DFT results

non-crystalline InGaZnO4, Ga atom (bonded to 4 O; 3.24 Å from the defect) at an O vacancy holding one H (charge -1; as H on metal; the missing O was bonded to 2 In, 1 Ga and 1 Zn; nearest metals In at 1.6 Å, In at 2.0 Å, Zn at 2.2 Å, Ga at 3.3 Å and Ga at 3.4 Å) by r2SCAN (remark: not checked against measurements; a learned potential made the glass; metals trap two of the electrons, and in HSE06 such forms are almost never as stable as charge +1; without the cell's charged background, about 0.2 eV higher per unit of positive charge; with the core hole its sign may differ) → initial-state Ga 1s binding-energy shift (relative to its element's mean in the defect-free film) -0.10 eV, initial-state Ga 1s binding-energy shift (relative to the same atom without the defect) 0.16 eV